| formula | space group | system | method | hole effective mass (harmonic mean over directions) [m_0] |
|---|---|---|---|---|
| Ga5AlP3As3 | Pmm2 | -1% uniaxial strain along [001] | GGA-PBE | 0.177 |